{"compound": "monoclinic zirconium dioxide", "system": "interstitial Zr, net spin 1 μB at charge +3 and 0 μB at charge +2", "method": "HISS", "remark": "the host also self-traps holes; such values missed their lab check", "emission width at 0 K (hole capture at charge +2) [eV]": 0.49}
{"compound": "Si-Si bond rupture of Si(OH)2-Si under attack by water (with help from H3PO4) in aqueous solution, on an edge of a ten-atom cage of silicon with H caps, as on a (100) face (cluster model)", "system": "3 further explicit waters, etchant at 1 mol/L, associative path", "method": "ωB97M-V/C-PCM//B3LYP-D4", "remark": "this method missed its lab check", "Gibbs energy barrier at 25 °C (largest rise from the reactants or any minimum reached first) [kJ/mol]": 92.5, "log10 of the Eyring rate per bond in s⁻¹ (25 °C, 1 mol/L of etchant)": -3.4}